First-principles data

H-covered Si(111) (one H on each first-layer Si) after incorporating 5.2 HF units per nm² of surface, recoil ejection of SiF3 from the surface, SiF3 recoiling as a unit along the outward normal, bound to the surface by 1 Si–Si bond, its Si initially 1.13 Å below the uppermost atom, 1.15 nm² supercell at 0 K; r²SCAN molecular dynamics (remark: this method missed its lab check on differences between elements' cohesive energies; the threshold for a recoil of one of its atoms alone could be quite different); threshold recoil energy (at which the Si leaves as SiF3(SiH2)) 6.02 eV